[PET-OMat-S (machine-learned potential)] SrPb₅Te₆ (strontium lead telluride) in C2/m, at 3 GPa: volume per atom = 33.6 Å^3/atom
[r2SCAN meta-GGA] intermetallic MoCo₂ in Cmcm: volume per atom = 11.8 Å^3/atom
[HSEsol] intermetallic MnFe₂Ni in P4/mmm, at 2.5 GPa: volume per atom = 12.3 Å^3/atom
[r2SCAN meta-GGA] Rh₂PtInB (rhodium platinum indium boride) in P4/mmm: volume per atom = 14.2 Å^3/atom